{"formula": "monoclinic Ga₂O₃ (β phase, C2/m) with a substitutional V density of 6.3×10²⁰/cm³ (1.67% of the Ga lattice sites)", "case": "charge-neutral periodic doping, site bonded to 6 oxygen atoms, cell fixed to the undoped r2SCAN lattice, no spin-orbit interaction", "xc": "TASK on r2SCAN geometries", "remark": "not checked against measurements", "calculated average energy of the lowest majority-spin dopant band in the gap above the VB edge [eV]": 2.35, "calculated lowest majority-spin in-gap impurity band, lower edge relative to the valence band maximum [eV]": 2.35, "calculated EIB,top − E_VBM for the lowest majority-spin in-gap impurity band [eV]": 2.35, "filling of the lowest majority-spin dopant-induced band inside the gap [%]": 100, "fraction on V of the lowest majority-spin impurity band in the gap [%]": 88, "V-neighbor weight of the lowest impurity band in the majority-spin gap [%]": 7}
{"formula": "BAs (F-43m) with 3.12% of the As atoms replaced by O (1.1×10²¹ cm⁻³)", "case": "neutral dopants in a periodic supercell, undoped r2SCAN lattice parameters, C2v site symmetry, without SOC", "xc": "r²SCAN", "remark": "not checked against measurements; another form is close in energy, and other methods may prefer it", "calculated average energy of the lowest majority-spin dopant band in the gap above the VB edge [eV]": 0.21, "calculated lowest majority-spin in-gap impurity band, lower edge relative to the valence band maximum [eV]": 0.05, "calculated EIB,top − E_VBM for the lowest majority-spin in-gap impurity band [eV]": 0.34, "filling of the lowest majority-spin dopant-induced band inside the gap [%]": 100, "fraction on O of the lowest majority-spin impurity band in the gap [%]": 6, "O-neighbor weight of the lowest impurity band in the majority-spin gap [%]": 44}
{"formula": "AlN (P63mc) at a doping level of 1.3×10²¹ cm⁻³ (2.78% substitution of Al by C)", "case": "neutral dopant array, unrelaxed cell (undoped r2SCAN lattice), site symmetry m, SOC off", "xc": "LAK on r2SCAN geometries", "remark": "not checked against measurements", "calculated average energy of the lowest majority-spin dopant band in the gap above the VB edge [eV]": 0.97, "calculated lowest majority-spin in-gap impurity band, lower edge relative to the valence band maximum [eV]": 0.86, "calculated EIB,top − E_VBM for the lowest majority-spin in-gap impurity band [eV]": 1.05, "filling of the lowest majority-spin dopant-induced band inside the gap [%]": 100, "fraction on C of the lowest majority-spin impurity band in the gap [%]": 1, "C-neighbor weight of the lowest impurity band in the majority-spin gap [%]": 70}
{"formula": "AlSb (F-43m) with 6.25% of the Sb atoms replaced by O (1.1×10²¹ cm⁻³)", "case": "neutral dopant superlattice, lattice fixed at the undoped r2SCAN+rVV10 value, 3m site, without SOC", "xc": "TASK on r2SCAN geometries", "remark": "not checked against measurements", "calculated average energy of the lowest majority-spin dopant band in the gap above the VB edge [eV]": 0.45, "calculated lowest majority-spin in-gap impurity band, lower edge relative to the valence band maximum [eV]": 0.24, "calculated EIB,top − E_VBM for the lowest majority-spin in-gap impurity band [eV]": 0.52, "filling of the lowest majority-spin dopant-induced band inside the gap [%]": 100, "fraction on O of the lowest majority-spin impurity band in the gap [%]": 7, "O-neighbor weight of the lowest impurity band in the majority-spin gap [%]": 27}
{"formula": "thallium-doped 3C-SiC (F-43m) with [Tl_C] = 7.6×10²⁰ cm⁻³ (1.56% of that sublattice)", "case": "periodic neutral impurities, r2SCAN lattice of the undoped host, spin-orbit coupling neglected", "xc": "TASK on r2SCAN geometries", "remark": "not checked against measurements", "calculated average energy of the lowest majority-spin dopant band in the gap above the VB edge [eV]": 1.33, "calculated lowest majority-spin in-gap impurity band, lower edge relative to the valence band maximum [eV]": 1.18, "calculated EIB,top − E_VBM for the lowest majority-spin in-gap impurity band [eV]": 1.84, "filling of the lowest majority-spin dopant-induced band inside the gap [%]": 100, "fraction on Tl of the lowest majority-spin impurity band in the gap [%]": 32, "Tl-neighbor weight of the lowest impurity band in the majority-spin gap [%]": 25}
{"formula": "Si (Fd-3m) with Mn on 1.56% of the Si sites (7.7×10²⁰ cm⁻³)", "case": "periodic array of neutral dopants, at the undoped r2SCAN lattice, site symmetry -43m, no spin-orbit coupling", "xc": "HSE06 on r2SCAN geometries", "remark": "not checked against measurements; the valence band edge is ill-defined", "calculated average energy of the lowest majority-spin dopant band in the gap above the VB edge [eV]": 0.11, "calculated lowest majority-spin in-gap impurity band, lower edge relative to the valence band maximum [eV]": 0.11, "calculated EIB,top − E_VBM for the lowest majority-spin in-gap impurity band [eV]": 0.88, "filling of the lowest majority-spin dopant-induced band inside the gap [%]": 100, "fraction on Mn of the lowest majority-spin impurity band in the gap [%]": 25, "Mn-neighbor weight of the lowest impurity band in the majority-spin gap [%]": 32}